Simulation summary

HSE06 predicts that Zr2FePdBi2 (I-42d) has a theoretical direct gap E_g^dir of 1.28 eV, a theoretical band gap with SOC of 0.99 eV and a theoretical SOC-corrected minimum direct gap of 1.24 eV.
r2SCAN+rVV10 predicts that K3LaAc2Te6 (C2/m) has a cell volume per atom of 40.0 A^3/atom.